When the Ni<sub>Cu</sub> defect (site 2 of 4) in intermetallic SrCa<sub>3</sub>Cu<sub>4</sub> [P3m1] (1 out of 16) is calculated with MACE-MPA-0 (machine-learned potential), the substitution energy is 0.0 eV.
When titanium boride (Ti<sub>3</sub>B<sub>4</sub>) [C2/m] is calculated with SG4, the N(E) within ~0.4 eV of E<sub>F</sub> is 0.412 states/eV per atom.
When francium potassium fluoride (FrK<sub>2</sub>F<sub>3</sub>) [P-3m1] is calculated with r2SCAN, the calculated largest eigenvalue gap in the neighborhood of the Fermi level is 6.015 eV and the calculated occupied-unoccupied gap is 6.015 eV.
We ran PBEsol on the v<sub>Zr</sub>[0] defect (site 1 of 3) in hafnium zirconium oxide (HfZr<sub>3</sub>O<sub>8</sub>) [Cm] (cell size N<sub>atoms</sub> = 36) and found that its total spin magnetic moment of the cell is 4 μ_B and its maximum site-projected spin moment is 0.721 μ_B.
We ran MACE-MPA-0 (machine-learned potential) on the H<sub>i</sub>[0] defect in La<sub>4</sub>SnAsS<sub>2</sub> [P2/m] (32 atoms per supercell, pure elements as reference) and found that its E<sub>f</sub> is -0.2 eV.
When a (11-20)-oriented surface of titanium rhodium nickel antimonide (Ti<sub>2</sub>RhNiSb<sub>2</sub>) [R3m] (8.4 Å slab) is calculated with r2SCAN (remark: doubtful: it includes the strain energy of another functional's geometry), the surface energy per unit area is 1.3 J/m².
When intermetallic MgZnIn(11-20) surface [P-6m2] (6.9 Å slab) is calculated with r2SCAN (remark: doubtful), the N(E) within ~0.2 eV of E<sub>F</sub> is 0.427 states/eV per atom.
When SrHOI(11-20) surface [P6<sub>3</sub>mc] (6.3 Å slab) is calculated with r2SCAN, the ionization potential is 6.1 eV.